Computed values

According to PBE, InBi2GaO6 (space group R3) has a density of 8.377 g/cm³, a mean distance to the nearest neighbour of 2.109 Å, a lattice constant a of 5.762 Å, a lattice constant c of 14.45 Å, a mean distance from In to its 6 nearest neighbours of 2.212 Å and a mean distance from Bi to its 6 nearest neighbours of 2.415 Å.

According to r2SCAN, ordered Cd0.25Zn0.75O (space group Pm, No. 6) has a density of 5.989 g/cm³, a mean distance to the nearest neighbour of 1.994 Å, a lattice constant a of 5.768 Å, a lattice constant b of 3.316 Å, a lattice constant c of 10.80 Å and a β of the conventional cell of 90.36 °.

According to PBEsol, Ga2AlLuO6 (space group Cm, No. 8) has a density of 6.163 g/cm³, a mean distance to the nearest neighbour of 1.865 Å, a lattice constant a of 11.49 Å, a lattice constant b of 3.174 Å, a lattice constant c of 6.847 Å and a β of the conventional cell of 109.2 °.

According to PBE, In3AlPAs3 (space group Pm, No. 6) has a density of 4.802 g/cm³, a mean distance to the nearest neighbour of 2.538 Å, a lattice constant a of 6.001 Å, a lattice constant b of 4.252 Å, a lattice constant c of 8.500 Å and a β of the conventional cell of 90.10 °.

According to PBEsol, AlGaIn2N4 (space group Pm, No. 6) has a density of 6.094 g/cm³, a mean distance to the nearest neighbour of 1.973 Å, a lattice constant a of 5.414 Å, a lattice constant b of 3.316 Å, a lattice constant c of 5.804 Å and a β of the conventional cell of 90.06 °.

According to PBEsol, Al4As3P (space group Cm) has a density of 3.389 g/cm³, a mean distance to the nearest neighbour of 2.417 Å, a lattice constant a of 14.75 Å, a lattice constant b of 3.974 Å, a lattice constant c of 6.874 Å and a β of the conventional cell of 117.8 °.

According to r2SCAN, Al2HfMoO8 (space group Cm) has a density of 5.319 g/cm³, a mean distance to the nearest neighbour of 1.827 Å, a lattice constant a of 12.21 Å, a lattice constant b of 3.786 Å, a lattice constant c of 6.456 Å and a β of the conventional cell of 107.3 °.

At the PBE level, SnSi4C5 (space group Cm) shows a density of 4.203 g/cm³, a mean distance to the nearest neighbour of 1.915 Å, a lattice constant a of 10.59 Å, a lattice constant b of 3.186 Å, a lattice constant c of 7.831 Å and a β of the conventional cell of 119.4 °.